Simulation summary

The (100) face of rutile TiO2 (P42/mnm, #136) (6.9 Å slab) was studied in GGA-PBEsol, where its calculated band gap equals 2.16 eV. In the lab, bulk TiO2 (rutile, P42/mnm) shows a band gap of 3.0 eV (bulk).

Within GGA-PBEsol, Ba3Pd6P3Sb2As (Cm, #8) is found to have a calculated band gap of 0.00 eV.

Within GGA-PBEsol, the (100) face of PtCu2 (I4/mmm, #139) (5.5 Å slab) is found to have a calculated band gap of 0.00 eV.

Within GGA-PBE, the (11-20) face of Si3C (R3m, #160) (3.4 Å slab) is found to have a calculated band gap of 0.79 eV.